| Crystal | Symmetry | Theory | Remark | Mixing enthalpy with respect to P3̄m1 MgZn₂As₂ and P3̄m1 MgZn₂Sb₂ [meV/atom] |
|---|---|---|---|---|
| Mg₂Zn₄SbAs₃ | Cm, no. 8 | DFT-r2SCAN | doubtful: it includes the strain energy of another functional's geometry | 19.68 |